Simulation summary

Compound & Symmetry & Theory & Result \\
\hline
Nb2Mn3Ga & C2 & r²SCAN & resistivity times mean free path along worst axis 29.9 ×10⁻¹⁶ Ω m² \\
CaLa$_{4}$Te$_{5}$ & I4/m, #87 & r²SCAN+rVV10 & plasma frequency 3.83 eV; rms Fermi velocity 5.71 ×10⁵ m/s; resistivity times mean free path 20.2 ×10⁻¹⁶ Ω m²; lowest plasma frequency 3.57 eV; highest plasma frequency 4.32 eV; resistivity times mean free path along best axis 16.3 ×10⁻¹⁶ Ω m² \\